CH3OH(ads) → CH3(ads) + OH(ads) on Al3Ta(110) with Al termination; harmonic transition-state theory on r2SCAN+rVV10//rev-vdW-DF2 (remark: the same calculation in rev-vdW-DF2 missed its lab check on barriers; a structure isn't fully relaxed; the program warned about an electronic state); log10(k_1/s⁻¹), forward step, T = 200 °C 5.8; log10(k_1/s⁻¹), forward step, T = 300 °C 7.3; log10(k_1/s⁻¹), forward step, T = 400 °C 8.3; log10 of the reverse rate constant in s⁻¹ at 300 °C, per site at unit coverages -7.7; log10 of the reactive sticking coefficient at 300 °C -2.0